formula & space group & case & functional & remark & result \\
\hline
rhombohedral FeHf$_{2}$Mn$_{3}$ & No. 166 & neutral antisite Mn on the Hf sublattice, 24-atom simulation cell & PBEsol & - & DOS spin polarization near E$_{F}$ 15.37 %; total spin moment per cell 16.82 μ_B; highest spin moment of any atom 3.150 μ_B \\
cubic FeIn$_{7}$Pt$_{4}$ & No. 227 & far configuration & HSE06 & doubtful & DOS spin polarization near E$_{F}$ -15.67 % \\